Computed values

* ScZrZn₂Ga₂ (P3̄m1): DFT-r2SCAN mean Bader basin volume (Sc) 11.6 Å³, mean Bader basin volume (Zr) 16.2 Å³, mean Bader basin volume (Zn) 17.1 Å³, mean Bader basin volume (Ga) 20.3 Å³
* Tl₄O₃ (P2₁/m): r2SCAN+rVV10 mean Bader basin volume (Tl) 24.0 Å³, mean Bader basin volume (O) 12.9 Å³
* NbFe₂Ru (F4̄3m): DFT-r2SCAN mean Bader basin volume (Nb) 13.0 Å³, mean Bader basin volume (Fe) 12.3 Å³, mean Bader basin volume (Ru) 17.8 Å³
* TaNbC (P3m1): DFT-r2SCAN mean Bader basin volume (Ta) 15.8 Å³, mean Bader basin volume (Nb) 14.8 Å³, mean Bader basin volume (C) 11.2 Å³